DFT results

OsRu$_{2}$Zn$_{3}$F$_{18}$ [P3, no. 143] by GGA-PBEsol → calculated density 5.000 g/cm³, mean nearest-neighbor separation 1.911 angstrom, a 5.140 angstrom, unit-cell parameter c 13.51 angstrom, average distance from Os to its 6 nearest neighbors 1.941 angstrom, average distance from Ru to its 6 nearest neighbors 1.924 angstrom
Sb$_{4}$AsPTeS$_{3}$ [Cm, no. 8] by HSE06+D3 → calculated density 5.366 g/cm³, mean nearest-neighbor separation 2.469 angstrom, a 10.90 angstrom, b-axis length 3.963 angstrom, unit-cell parameter c 12.71 angstrom, lattice parameter β (conventional cell) 113.0 degrees
Hg$_{4}$CdZn$_{2}$STe$_{6}$ [Cm, no. 8] by HSE06 hybrid DFT → calculated density 6.858 g/cm³, mean nearest-neighbor separation 2.675 angstrom, a 14.92 angstrom, b-axis length 4.478 angstrom, unit-cell parameter c 13.43 angstrom, lattice parameter β (conventional cell) 95.69 degrees
Zn$_{2}$HgMgTeSe$_{3}$ [P1, no. 1] by HSE06 hybrid DFT → calculated density 5.566 g/cm³, mean nearest-neighbor separation 2.535 angstrom, a 6.013 angstrom, b-axis length 6.019 angstrom, unit-cell parameter c 7.285 angstrom, average distance from Te to its 4 nearest neighbors 2.706 angstrom
Pt$_{3}$PdTe$_{8}$ [R$\bar{3}$, no. 148] by r2SCAN meta-GGA → calculated density 9.654 g/cm³, mean nearest-neighbor separation 2.734 angstrom, a 9.444 angstrom, unit-cell parameter c 11.44 angstrom, average distance from Te to its 4 nearest neighbors 2.826 angstrom
Sc2Rh4ZnAgB [I4mm] by r2SCAN meta-GGA → calculated density 8.720 g/cm³, mean nearest-neighbor separation 2.242 angstrom, a 5.879 angstrom, unit-cell parameter c 7.553 angstrom, average distance between each Zn atom and its closest neighbour 2.159 angstrom, average distance between each Ag atom and its closest neighbour 2.141 angstrom
Ni$_{2}$Co$_{2}$Hf$_{4}$SiGe$_{7}$ [Cm, no. 8] by r2SCAN meta-GGA → calculated density 10.13 g/cm³, mean nearest-neighbor separation 2.463 angstrom, a 11.21 angstrom, b-axis length 7.668 angstrom, unit-cell parameter c 6.366 angstrom, lattice parameter β (conventional cell) 117.1 degrees
SrTi3O7 [P21/m] by r2SCAN meta-GGA → calculated density 4.233 g/cm³, mean nearest-neighbor separation 1.904 angstrom, a 6.644 angstrom, b-axis length 3.810 angstrom, unit-cell parameter c 10.73 angstrom, lattice parameter β (conventional cell) 97.77 degrees
InAu$_{5}$Cu$_{3}$ [Cm, no. 8] by GGA-PBEsol → calculated density 15.27 g/cm³, mean nearest-neighbor separation 2.672 angstrom, a 9.727 angstrom, b-axis length 8.637 angstrom, unit-cell parameter c 3.586 angstrom, lattice parameter β (conventional cell) 111.3 degrees
Pt$_{6}$SiGe [Cm, no. 8] by r2SCAN meta-GGA → calculated density 17.39 g/cm³, mean nearest-neighbor separation 2.412 angstrom, average distance from Si to its 6 nearest neighbors 2.436 angstrom, average distance from Ge to its 6 nearest neighbors 2.509 angstrom
SnPd$_{4}$Ag [R3, no. 146] by r2SCAN meta-GGA → calculated density 11.25 g/cm³, mean nearest-neighbor separation 2.811 angstrom, a 4.921 angstrom, unit-cell parameter c 13.78 angstrom, average distance from Pd to its 12 nearest neighbors 2.831 angstrom, average distance from Ag to its 12 nearest neighbors 2.833 angstrom
V$_{3}$Ta$_{3}$N$_{10}$ [Amm2, no. 38] by r2SCAN meta-GGA → calculated density 7.363 g/cm³, mean nearest-neighbor separation 1.906 angstrom, a 9.964 angstrom, b-axis length 3.835 angstrom, unit-cell parameter c 9.865 angstrom, average distance from Ta to its 6 nearest neighbors 2.063 angstrom